Simulation summary

Crystal & Space group & Functional & Average volume per atom [Å^3/atom] \\
\hline
tetragonal Pd-Pt-Ag compound Pd2PtAg & #123 & DFT-PBEsol & 15 \\
TaW5 & P-1 & DFT-HSE06 & 16 \\